Formula & Symmetry & Functional & Remark & Result \\
\hline
F4̄3m CdSe(110) covered by Fm3̄m PbF₂(110) & - & r2SCAN+rVV10 & - & work of separation 0.633 J/m²; shortest distance across 2.24 Å; interface dipole -0.931 eV \\
Fm3̄m Li₂Te(111) covered by P6̄m2 NbN(101̄0), coincidence cell 2 & - & r2SCAN+rVV10 & - & shortest distance across 2.05 Å; interface dipole 1.07 eV \\
SrGeO₃/SrTiO₃ heterostructure, coherently strained to (001)-oriented CaTiO₃ & - & a dielectric-dependent hybrid + SOC & - & hole barrier from the first layer into the second -0.0845 eV; calculated first layer's gap 2.47 eV; calculated second layer's gap 3.65 eV \\
Fm-3m CdF2(110) on Pmc21 AlInN2(100) [wurtzite (11-20)] & - & r2SCAN+rVV10 & - & work of separation 2.10 J/m²; shortest distance across 1.74 Å; interface dipole -1.56 eV \\
P4₂/mnm MoO₂(001)/P3̄m1 SrZn₂P₂(0001) interface & - & r2SCAN+rVV10 with HSE06 band edges & this method failed a lab check: a barrier's change between two metals on one substrate & electron barrier 1.02 eV; hole barrier 0.429 eV \\
Fm3̄m CaF₂(111) covered by Fm3̄m Ir₂P(111) & - & r2SCAN+rVV10 & this method failed a lab check: work of separation & work of separation 0.491 J/m² \\
1L-MoTe₂/1L-W₀.₅Mo₀.₅Se₂ & - & r2SCAN+rVV10 & - & binding energy 17.2 meV/Å²; spacing 3.73 Å; interface dipole -0.0364 eV \\
Ti₅Zn₂GaN₂ & P6̄m2 & r2SCAN & - & calculated band gap 0.00 eV \\